Calculated properties

Formula  Space group  Case  Method  Remark  Result
rhombohedral CuSiBiS  #160  -  LAK  -  formation energy -0.11 eV/atom
tetragonal Cd4Ag4Bi3Sb  #107  -  PBEsol  -  lowest optical phonon at the zone centre (negative if imaginary) 19.03 cm⁻¹
orthorhombic Cs3H2F  #71  -  PET-MAD-S 1.6 (machine-learned potential)  -  formation energy -1.11 eV/atom
monoclinic Hf3VO8  #6  -  r²SCAN  doubtful: it includes the strain energy of another functional's geometry  formation energy -3.40 eV/atom
tetragonal Fe3Ir  #123  -  BEEF-vdW  -  bulk modulus 194 GPa
CoFe  P-3m1  -  LDA  doubtful: it includes the strain energy of another functional's geometry  formation energy 0.06 eV/atom
InAl2As3  Cc  -  r²SCAN  -  hole mass (harmonic mean over directions) 0.219 m_e; median energy of the optical transitions 4.522 eV
orthorhombic Ni2In  #62  +1% uniaxial strain along [001]  PET-MAD-S 1.6 (machine-learned potential)  -  energy relative to the unstrained cell 0.638 meV/atom; uniaxial stress, positive in tension 1.488 GPa